compound  case  method  remark  result
BF3* → BF2* + F* on Rh(100)  -  harmonic transition-state theory on r2SCAN+rVV10//rev-vdW-DF2  the same calculation in rev-vdW-DF2 missed its lab check on barriers  log10 of the forward rate constant in s⁻¹ (200 °C) 5.7; log10 of the forward rate constant in s⁻¹ (300 °C) 6.7; log10 of the forward rate constant in s⁻¹ (400 °C) 7.4; log10 of the backward rate constant in s⁻¹ (300 °C, per site at unit coverages) 10.2; log10 of the reaction probability per collision from the gas (300 °C) -5.2
reaction IrCp(CO)2* → Ir(CO)2* + (Cp)* on Ir(211) precovered with 7.7 O per nm²  simulation cell of 1.82 nm² in the surface plane  harmonic transition-state theory on r2SCAN+rVV10//rev-vdW-DF2  the same calculation in rev-vdW-DF2 missed its lab check on clean surfaces' barriers; an adsorbed state may be short-lived; the barrier may be too high, as the path starts above the reactants' lowest state; no saddle was found on the path; may be too fast, as any rise to the separated fragments isn't counted  log10 of the forward rate constant in s⁻¹ (200 °C) 10.5; log10 of the forward rate constant in s⁻¹ (300 °C) 11.1; log10 of the forward rate constant in s⁻¹ (400 °C) 11.6
the reaction Ru(Me-amd)2(CO)2* → Ru(CH3NC(CH3)NCH2)(Me-amd)(CO)2* + H* on Ru(10-15) precovered with 10.6 B per nm²  1.69 nm² cell, Me-amd: N,N'-dimethylacetamidinate  harmonic transition-state theory on RPBE//rev-vdW-DF2  the surface itself rearranges; a bond is so stretched that an adsorbate may be little more than its pieces; the barrier may be far too high, as the path may not begin at the reactant's lowest pose; the search may have missed a lower arrangement of the layer; may be too fast, as any rise to the separated fragments isn't counted  log10 of the forward rate constant in s⁻¹ (200 °C) 5.9; log10 of the forward rate constant in s⁻¹ (300 °C) 7.0; log10 of the forward rate constant in s⁻¹ (400 °C) 7.8